Within LAK, Ca$_8$P$_2$SbAsI$_4$ [P-1] (remark: doubtful: it includes the strain energy of another functional's geometry) is found to have an energy of mixing from Ca4PAsI2 and Ca4PSbI2 in the C2/m structure of 4.250 meV/atom.